Computed values

According to DFT-HSE06, Fe on Ga's site next to interstitial Be in wurtzite GaN (space group P63mc) (charge +1, spin 2, about Cs symmetry, nucleus: Ga with 4 N at 1.94 to 1.95 Å, 2.9 Å from the atom with the most spin) (remark: the isotropic part lacks core polarization) has a smallest-magnitude principal value of the ⁶⁹Ga hyperfine tensor of 5.89 MHz, a gallium-69 hyperfine parameter along the principal axis of second-strongest coupling of 7.13 MHz and a ⁶⁹Ga principal hyperfine coupling constant (largest in magnitude) of 9.07 MHz.
At the r2SCAN-D4/SMD//B3LYP-D4 level, Si–Ge bond cleavage in Si(GeH3)(OH)2-GeH3 (SiGe cluster model) by HF with HCl in aqueous solution (extra explicit H2O: 3, etchant: 1 mol/L, preassociated, mechanism: associative) (remark: this method missed its lab check; in ωB97M-V/SMD it lies below a neighboring minimum, so is no barrier from that side) shows a ΔG(separated reactants → TS2) at 25 °C with 2 H transfers in TS2 of 51.4 kJ mol⁻¹ and a ΔG(TS4) vs. separated reactants (2 H transfers, 25 °C) of 42.7 kJ mol⁻¹.
According to r2SCAN+rVV10//rev-vdW-DF2, the reaction Rh(CH2CHCHCH2)(Cp)* + H* → Rh(CH2CHCHCH2)* + CpH* on Rh(211) precovered with 11.2 H per nm² (A = 1.78 nm²) (remark: the same calculation in rev-vdW-DF2 missed its lab check on clean surfaces' barriers; the barrier may be too low, as DFT didn't follow the whole path; DFT didn't follow the whole path; the slab's lower magnetic state isn't used) has a reaction barrier referenced to the separately adsorbed reactants of 0.83 eV.
According to r2SCAN+rVV10, wz-AlN:In,Y with 8.33% In and 8.33% Y as percentages of all cation sites (zero stress, one Al40In4Y4N48 SQS supercell, best unconstrained minimum-energy path found for switching 48 f.u.) (remark: not checked against measurements) has an energy barrier to polarisation reversal, ΔE_b of 82.9 meV per formula unit.
According to DD-r2SCAN, the (Mg_Al + N_O) complex in theta-Al2O3 (charge-state-specific ground-state geometry) (remark: not checked against measurements) has a relaxation volume for q = +1, E_F at the VBM of 8.1 Å3 and a relaxation volume at charge +1, Fermi level at the bottom of the conduction band of 15.4 Å3.
At the ωB97M-V//r2SCAN+rVV10 level, the ligand transfer Cl* + HCOOH → HCOO* + HCl, which hands HCOO to a top Hf atom (originally bonded to 4 O and 3 Cl) on chlorinated monoclinic HfO2(-111), with 9.2 Cl per nm² (1.31 nm² cell) (remark: not checked against measurements; includes the strain of a crowded layer) shows an overall reaction energy for the lowest-energy surface structure found, separated reactants to separated products of -0.50 eV.
According to HSE06 on r2SCAN geometries, an O atom (bonded to 1 In and 3 Ga; to 1 In and 2 Ga without the defect; 2.80 Å from the defect) at an O vacancy holding one H (charge -1; as H on metal; the missing O was bonded to 1 In and 2 Ga; nearest metals Ga at 1.6 Å, In at 1.7 Å, Ga at 2.1 Å, Ga at 3.2 Å and Ga at 3.8 Å) in amorphous In-Ga oxide (In:Ga = 1:2) (remark: such values missed their lab check; a learned potential made the glass; metals trap two of the electrons, and in HSE06 such forms are almost never as stable as charge +1) has a NQCC C_Q for ¹⁷O of 3.01 MHz.
At the B2GP-PLYP-D3(BJ)//ωB97X-D3(BJ) level, the gas-phase dissociative ionization e⁻ + BMe2(NC4H8) → BMe(NC4H8)⁺ + CH3 + 2 e⁻ (ligand: pyrrolidino) (remark: not checked against measurements) shows an E_th (thermochemical, 0 K) of 9.72 eV.
At the PBEsol ΔSCF on r2SCAN+rVV10 geometries level, an N atom (bonded to H, C and N, and to W of the surface) of intact adsorbed benzotriazole on clean (110) surface of tungsten (surface coverage 0.88 nm⁻²) (remark: not checked against measurements) shows a core-level N 1s binding-energy shift (relative to N bonded to H, C and N in gaseous benzotriazole, after adding the adsorbate-free surface's work function) of -1.40 eV.
At the PBEsol on r2SCAN geometries level, Mn dissolved in Hf (space group P6_3/mmc, #194) (remark: the same calculation in r2SCAN missed its lab check on differences between solutes) shows an equilibrium activation enthalpy of vacancy-assisted diffusion, with its most stable site as the zero of energy of 3.27 eV.
According to DFT-r2SCAN, Hf_Ga in zinc-blende GaP (net magnetization 1 μB (q = 0), 2 μB (q = -1)) (remark: such barriers missed their lab check, and real ones can be far lower) has a classical electron trapping barrier from configuration-coordinate potential energy curves, defect charge 0 before capture of 0.01 eV and a Marcus barrier for electron capture in charge state 0 of 0.01 eV.
According to BEEF-vdW on rev-vdW-DF2 geometries, an ordered monolayer of the amine C4H11N (R-NH2 → RNH2*, R = butyl) on (0001) face of bare titanium (Γ = 5.39 molecules nm⁻², 2/cell) (remark: not checked against measurements; r2SCAN+rVV10's magnetism here may be an artefact; without spin, though the layer may be magnetic) has a reaction energy per molecule relative to the uncoated surface and gas-phase molecules (negative = favorable) of -0.97 eV.
According to harmonic transition-state theory on optB88-vdW//rev-vdW-DF2, Si2Cl6* → SiCl2SiCl3* + Cl* on the Ni/Si-terminated NiSi(010) surface (lattice parameters b < a < c) (remark: the same calculation in rev-vdW-DF2 missed its lab check on barriers; DFT didn't follow the whole path) has a 200 °C forward rate constant, log10(k/s⁻¹) of 8.6, a 300 °C forward rate constant, log10(k/s⁻¹) of 9.2, a 400 °C forward rate constant, log10(k/s⁻¹) of 9.7, a base-10 logarithm of the per-site reverse rate constant in s⁻¹ at 300 °C and unit coverages of -2.2 and a log10 of the reaction probability per incident gas molecule at 300 °C of -2.0.
At the rev-vdW-DF2 level, the reaction Al(C2H5)3* → Al(C2H5)2* + C2H5* on Al-terminated D0₂₃-ZrAl3(110) (remark: it probably has a faster way to split; the saddle is mainly another motion than the bond's breaking; a reactant or product has no intact minimum; further bonds break past the saddle) shows a length of the breaking Al-C bond in the transition state of 2.21 angstrom, a modulus of the imaginary harmonic frequency of the transition structure on a rigid slab of 153 cm⁻¹, a net QTAIM charge on the adsorbate in the transition state of -0.97 e and a zero-point energy contribution to the forward activation barrier of -0.01 eV.
According to r2SCAN+rVV10, rock salt Zn0.67Mg0.33O with Zr on 4.17% of the cation sites and compensating vacancies on 4.17% of the cation sites (stress-free, one quasi-random Zn28Mg16Zr2O48 cell) has an effective number of nearest neighbors of Zn of 5.8, an average length of bonds to Zn of 2.113 angstrom, an effective number of nearest neighbors of Mg of 5.9, an average length of bonds to Mg of 2.105 angstrom, an effective number of nearest neighbors of Zr of 5.8 and an average length of bonds to Zr of 2.101 angstrom.
According to DFT-r2SCAN, a Ga atom (bonded to 4 O; 2.25 Å from the defect) at interstitial H (charge +1; as a hydroxyl; nearest metals Ga at 2.2 Å, Zn at 2.4 Å, Ga at 2.7 Å, In at 2.8 Å and In at 2.9 Å) in amorphous mixed oxide of indium, gallium and zinc in the atomic proportions 1:4:1 (remark: not checked against measurements; a learned potential made the glass; without the cell's charged background, about 0.2 eV higher per unit of positive charge; with the core hole its sign may differ) has a Ga 1s binding energy shift without final-state effects, relative to the Ga average in the defect-free film of 0.26 eV and an initial-state Ga 1s core-level binding energy shift relative to the same atom in the defect-free structure of 0.36 eV.